Computed values

Calculations on ZrAgGa<sub>2</sub> in P4/mmm with r²SCAN yield a lowest Γ-point phonon frequency excluding acoustic modes (imaginary reported as negative) of 90.41 1/cm.
Calculations on Ga<sub>3</sub>AlSbAs<sub>3</sub> in Pm with GFN1-xTB (tight binding) yield a lowest Γ-point phonon frequency excluding acoustic modes (imaginary reported as negative) of 21.60 1/cm.